Calculated properties

Q: What does rev-vdW-DF2 give for the band of the antisymmetric Mo-O stretch of O bonded to Ga and Mo (one mode per cell) at the reacting site after the step MoO2Cl2 → MoO2Cl* + Cl* on clean GaAs(110) slab (1.4 nm² cell) (remark: not checked against measurements; the product may have lower forms)?
A: The infrared intensity per cell for polarization perpendicular to the surface is 0.0 km/mol.

Q: What does r2SCAN+rVV10 give for the band of the bend of OH bonded to Si (the lower in wavenumber of 2 such; one mode per cell) at the reacting site after the step Zn-O-H* + Hf(NMe2)4 → Zn-O-Hf(NMe2)3* + HNMe2 (earlier: ZnMe2 binds at O-H and loses Me as CH4, then H2O replaces the grafted group's Me with OH, releasing CH4) on α-cristobalite SiO2(101) with a single-silanol density of 4.9 nm⁻² (1.6 nm² cell) (remark: not checked against measurements; the product may have lower forms)?
A: The infrared intensity per cell for polarization perpendicular to the surface is 8.9 km/mol.

Q: What does rev-vdW-DF2 give for the band of the Ge-Si stretch of SiH bonded to two Cl and Ge (one mode per cell) at the reacting site after the step SiH2Cl2(g) → SiHCl2* + H* (at the two atoms of one dimer (bare Ge and bare Ge)) on clean Ge(001)-2×1 (2.6 nm² cell) (remark: not checked against measurements; the product may have lower forms)?
A: The infrared intensity per cell for polarization perpendicular to the surface is 0.4 km/mol.

Task: estimate the DFT (PBEsol) result for the band of the N-C stretch of CH2 bonded to C and N (mixed with the N-C stretch of CH3 bonded to N; the higher in wavenumber of 2 such; one mode per cell) at the reacting site before the step N-Hf(NH2)(NEtMe)2* + NH3 → N-Hf(NH2)2(NEtMe)* + HNEtMe (earlier: Hf(NEtMe)4 binds at N-H and loses NEtMe as HNEtMe, then NH3 replaces the grafted group's NEtMe with NH2, releasing HNEtMe) on (0001) face of beta-Si3N4 carrying 6.0 NH2 sites and 6.0 NH sites per nm² (1.5 nm² cell) (remark: not checked against measurements).
Answer: infrared intensity per cell for polarization perpendicular to the surface 13 km/mol

Task: estimate the rev-vdW-DF2 result for the band of the skeletal bend at C bonded to Mo and O (mixed with the skeletal bend at Mo bonded to five C and O; skeletal bend at O bonded to C and Hf; the highest in wavenumber of 4 such; 2 modes per cell) at the reacting site after the step Mo(CO)6 → Mo(CO)5* + CO on hydroxylated monoclinic HfO2(-111), with 2.3 terminal OH and 2.3 bridging OH per nm² (1.3 nm² cell) (remark: not checked against measurements; the product may have lower forms).
Answer: infrared intensity per cell for polarization perpendicular to the surface 0.7 km/mol

Task: estimate the rev-vdW-DF2 result for the band of the rock of CH3 bonded to Si (mixed with the antisymmetric Si-C stretch of CH3 bonded to Si; the 3rd highest in wavenumber of 3 such; 2 modes per cell) at the reacting site after the step O-H* + SiMe3(NMe2) → O-SiMe3* + HNMe2 on hydroxylated α-Al2O3(1-102) slab bearing 4.1 terminal and 4.1 bridged OH per square nanometer of surface (1.2 nm² cell) (remark: not checked against measurements; the product may have lower forms).
Answer: infrared intensity per cell for polarization perpendicular to the surface 0.2 km/mol

Task: estimate the r2SCAN+rVV10 result for the band of the skeletal bend at N bonded to two C and Hf (mixed with the symmetric N-C stretch of CH2 bonded to C and N; rock of CH3 bonded to C; the highest in wavenumber of 3 such; one mode per cell) at the reacting site after the step Si-H* + Hf(NEt2)4 → Si-Hf(NEt2)3* + HNEt2 on Si(100)-(2×1) with the dangling bond of each dimer atom saturated by H (1.2 nm² cell) (remark: not checked against measurements; the product may have lower forms).
Answer: infrared intensity per cell for polarization perpendicular to the surface 0.0 km/mol

Task: estimate the r2SCAN+rVV10 result for the band of the symmetric N-C stretch of CH3 bonded to N (one mode per cell) at the reacting site before the step NMe2* → MeN=CH2* + H* (earlier: NMe2 is adsorbed alone) on pristine Mo(110) (1.1 nm² cell) (remark: not checked against measurements).
Answer: infrared intensity per cell for polarization perpendicular to the surface 8.7 km/mol

Task: estimate the DFT (PBEsol) result for the band of the symmetric Ti-Cl stretch of Cl bonded to Ru and Ti (mixed with the Ti-Cl stretch of Cl bonded to two Ru and Ti; Ru-Ti stretch of Ti bonded to three Cl and Ru; one mode per cell) at the reacting site after the step TiCl4 → TiCl3* + Cl* on pristine Ru(0001) (1.0 nm² cell) (remark: not checked against measurements; the product may have lower forms).
Answer: infrared intensity per cell for polarization perpendicular to the surface 5.9 km/mol

Task: estimate the DFT (PBEsol) result for the band of the bend of OH bonded to Si (mixed with the rock of NH2 bonded to Si; antisymmetric Si-N stretch of NH bonded to two Si; the 3rd highest in wavenumber of 3 such; one mode per cell) on Si2N2O (amorphous surface, NH2: 1.7 nm⁻², OH: 3.4 nm⁻², NH: 3.4 nm⁻²) (1.2 nm² cell) (remark: not checked against measurements; one small patch, and a learned potential made the glass).
Answer: infrared intensity per cell for polarization perpendicular to the surface 23 km/mol

Q: What does rev-vdW-DF2 give for the band of the bend of OH bonded to Ga (one mode per cell) at the reacting site after the step O-SiH2(NEt2)* + H2O → O-SiH2(OH)* + HNEt2 (earlier: SiH2(NEt2)2 binds at O-H and loses NEt2 as HNEt2) on amorphous InGaZnO4 with 6.9 OH per nm² (1.2 nm² cell) (remark: not checked against measurements; one small patch, and a learned potential made the glass; the product may have lower forms)?
A: The infrared intensity per cell for polarization perpendicular to the surface is 10 km/mol.

Q: What does DFT (PBEsol) give for the band of the symmetric Al-Mo stretch of Mo bonded to four Al, two Cl and O (mixed with the motion of the slab's own bonds; Mo-Cl stretch of Cl bonded to Mo; one mode per cell) at the reacting site after the step MoO2Cl2 → MoOCl2* + O* on bare Al(111) (1.1 nm² cell) (remark: not checked against measurements; the product may have lower forms; less sure, as it couples to atoms that were held)?
A: The infrared intensity per cell for polarization perpendicular to the surface is 0.6 km/mol.